Calculated properties

We ran HSEsol on CmCdO2 [P4/mmm, no. 123] and found that its total magnetic moment per atom is 1.77 μB/atom.